DFT results

Calculations on MgCd4BeS3Te3 [Cm] with r²SCAN50 (remark: doubtful: it includes the strain energy of another functional's geometry) yield a mixing energy relative to Cd5BeS3Te3 and Mg5BeS3Te3 in the Cm structure of 1.789 meV/atom.